Simulation summary

1. Zn3P2S8 in #118, Cu_Zn center, crystallographic site 2a located at 0, 0, 0: r2SCAN with HSE06 band edges (remark: further charges may be stable) PL FWHM (300 K, electron capture, initial charge 0) 0.29 eV
2. Hf2ON2 in #1, V_O center, crystallographic site 1a located at 0.56, 0.03, 0.78: r2SCAN with HSE06 band edges (remark: further charges may be stable) emission FWHM at 300 K for hole capture in charge state +1 0.51 eV
3. cristobalite-like GeSe2 in #122, Br_Se center: r2SCAN+rVV10 with HSE06 band edges (remark: further charges may be stable) E_ZPL (hole capture, initial charge -1) 1.32 eV, lattice relaxation energy for hole capture by the -1 charge state 0.60 eV, mean phonon energy ħω for hole capture at q = -1 15 meV, lower bound on the Huang–Rhys factor S for hole capture in charge state -1 38.9, classical hole capture barrier (q = -1) 0.21 eV, emission peak energy for radiative hole capture in charge state -1 0.72 eV
4. RbNaS in #129, S_i center, at the defect's most favorable μ limit: r2SCAN+rVV10 with HSE06 band edges formation energy E_f of the defect with charge +2 for a Fermi level at the top of the valence band 0.60 eV, formation energy E_f of the defect with charge +1 for a Fermi level at the top of the valence band 0.62 eV, formation energy E_f of the defect with charge 0 for a Fermi level at the top of the valence band 0.88 eV, formation energy E_f of the defect with charge -1 for a Fermi level at the top of the valence band 4.38 eV, formation energy E_f of the defect with charge -2 for a Fermi level at the top of the valence band 7.54 eV
5. VCr2C2 in #63, (1 3 0) face, V termination above C: r2SCAN vacuum work function 4.38 eV
6. Mg2HgZnSe4 in #121, (1 0 2) face, Mg2HgZnSe4 termination above Mg2HgZnSe4: r2SCAN+rVV10 surface formation energy 0.53 J m-2
7. chalcopyrite MgGeAs2, Ge_Mg center: DD-RSH-CAM E_ZPL (hole capture, initial charge +1) 0.93 eV, lattice relaxation energy for hole capture by the +1 charge state 0.27 eV, mean phonon energy ħω for hole capture at q = +1 22 meV, lower bound on the Huang–Rhys factor S for hole capture in charge state +1 11.9, classical hole capture barrier (q = +1) 0.42 eV, emission peak energy for radiative hole capture in charge state +1 0.67 eV
8. ordered Sn0.5Ge0.5Te in #160, Sb_Sn center: HSE06 E(0/1-) - E_VBM 0.00 eV, E_CBM - E(0/1-) 0.28 eV
9. NiAs-type IrSb, V_Ir⁰ center, Ir-rich limit: r2SCAN defect formation energy -0.22 eV
10. La4Ni3O10 in #64, V_O⁰ center, at (0, 0.07, 0.94), Wyckoff 8f, μ_O at the O-rich limit: r2SCAN+U defect formation energy 2.04 eV
11. MgSi0.125Ge0.875P2 in I-42d, random alloy: r2SCAN enthalpy of mixing 0.4 meV atom⁻¹, symmetric Margules parameter W 0.013 eV per shared site, crystallographic density Dx 2.91 g cm⁻³, relative volume deviation from Vegard's law 0.0 %
12. MgHf2O5 in #63, Al_Mg center: r2SCAN with HSE06 band edges (remark: further charges may be stable) number of unpaired electrons in the +1 charge state 0.00, number of unpaired electrons in the 0 charge state 1, number of unpaired electrons in the -2 charge state 1
13. BaNb8O14 in #55, (0 1 0) face, O termination above half a layer of O and 2 Nb, from the bulk band edges: HSE06 electron affinity χ 5.60 eV
14. ordered SiSe1.5S0.5 in #8, Fe_Si center: r2SCAN+rVV10 with HSE06 band edges (remark: further charges may be stable) ZPL of the conduction-band-to-defect transition (initial charge state 0) 1.82 eV, relaxation energy for electron capture in charge state 0 0.43 eV, average phonon energy for electron capture in charge state 0 28 meV, lower bound on the HR factor for electron capture at charge 0 15.2, configuration-coordinate crossing-point barrier for electron capture by the 0 charge state 1.13 eV, PL peak position for radiative electron capture by the 0 charge state 1.40 eV
15. Ca2Ta2O7 in #12, (0 1 0) face, Ca termination above 2 O: r2SCAN displacement of surface calcium atoms away from the middle of the slab -0.20 Å
16. As2Se2S in C2/m, Ge on As's site, site 4i at 0.11 0 0.42, in the growth that favours it most: r2SCAN+rVV10 with HSE06 band edges formation energy (EF = Eg/2) 0.37 eV
17. AgBF4 in Pnma, (001) surface, ending in F over F and Ag, from the bulk band edges: r2SCAN electron affinity χ 4.07 eV
18. Y(CN2)F in #11, V_N center, 2e site (0.56, 0.25, 0.78): r2SCAN with HSE06 band edges (remark: further charges may be stable) number of unpaired electrons in the +1 charge state 0.00, number of unpaired electrons in the 0 charge state 1, number of unpaired electrons in the -1 charge state 2
19. LaAgSb2 in #129, (1 0 2) face, LaAgSb termination above Sb: r2SCAN+rVV10 average surface stress (fxx + fyy)/2 (positive in tension) 0.0 N/m
20. K2SrP4O12 in #82, Li_Sr center: r2SCAN with HSE06 band edges (remark: further charges may be stable) ZPL of the conduction-band-to-defect transition (initial charge state 0) 5.49 eV, relaxation energy for electron capture in charge state 0 1.54 eV, average phonon energy for electron capture in charge state 0 94 meV, lower bound on the HR factor for electron capture at charge 0 16.3, configuration-coordinate crossing-point barrier for electron capture by the 0 charge state 2.55 eV, PL peak position for radiative electron capture by the 0 charge state 3.96 eV
21. Zn2VN3 in #36, vanadium-on-Zn antisite defect: r2SCAN with HSE06 band edges (remark: further charges may be stable) number of unpaired electrons in the +3 charge state 0.00, number of unpaired electrons in the +2 charge state 1, number of unpaired electrons in the +1 charge state 2
22. anatase TiO2 in #141, H_i-N_O associate: r2SCAN (remark: the host may rearrange around N_O–H_i(+8); N_O–H_i(+8) may not be converged) metastable E(8+/7+) - E_VBM 1.01 eV
23. CdZn2S3 in #9, S_Cd center: DD-RSH-CAM E(2+/1+) - E_VBM 0.34 eV, E_CBM - E(2+/1+) 3.13 eV, E(1+/0) - E_VBM 1.10 eV, E_CBM - E(1+/0) 2.37 eV, E(0/1-) - E_VBM 2.35 eV, E_CBM - E(0/1-) 1.11 eV
24. o-HfO2 in #29, In_Hf center: PBE0 metastable E(1-/2-) - E_VBM 6.44 eV